Simulation summary

Ti substituting for Cu at the coincidence interface of Al-terminated θ-CuAl2(001) with Ti(0001), on the most compressed Cu site, 1 solute/1.08 nm², 3:15 surface cells, twisted by 15°, Ti strained by 0.1% and -3.6% in plane / r2SCAN (remark: not checked against measurements; an idealized interface, with no sites tried inside the Ti; the partner has distorted; the host has moments that may be an artifact; the interface was relaxed in a higher electronic state; the solute relaxes over 1 Å off that site) / E_seg vs. substitutional solute in bulk CuAl2 (E_seg < 0: segregation favored) -1.32 eV
substitutional Ta on the Al sublattice at the (211) twin boundary in θ-CuAl2, replacing the least crowded aluminum atom, one solute atom for every 0.74 nm² / r2SCAN (remark: not checked against measurements) / E_seg vs. substitutional solute in bulk CuAl2 (E_seg < 0: segregation favored) 0.01 eV
Mn substituting for Cu at the coincidence interface of Al-terminated θ-CuAl2(001) with Ta-terminated WC-type TaN(0001), substituting on the most open Cu site, one solute atom per 1.08 nm², matched at 3:15 surface cells, rotated by 15°, TaN strained by 0.1% and -3.7% / r2SCAN (remark: not checked against measurements; an idealized interface, with no sites tried inside the TaN) / E_seg vs. substitutional solute in bulk CuAl2 (E_seg < 0: segregation favored) -0.40 eV
Ag substituting for Cu at the coincidence interface of Al-terminated θ-CuAl2(001) with TiN(001), one solute atom per 0.72 nm², matched at 1:4 surface cells, rotated by 0°, TiN strained by 0.3% and 0.3% / PBEsol (remark: not checked against measurements; an idealized interface, with no sites tried inside the TiN) / minimum segregation energy over all sites, relative to a substitutional site in bulk CuAl2 (negative if bound) -0.22 eV
Zn substituting for Al at the coincidence interface of Al-terminated θ-CuAl2(001) with two sheets of graphene, one solute atom per 1.08 nm², matched at 3:20 surface cells, rotated by 15°, graphene strained by 3.5% and -0.4% / RPBE+D4 (remark: not checked against measurements; an idealized interface, with no sites tried inside the graphene; its dispersion energy is unsure; its electronic state is unsure) / minimum segregation energy over all sites, relative to a substitutional site in bulk CuAl2 (negative if bound) -0.31 eV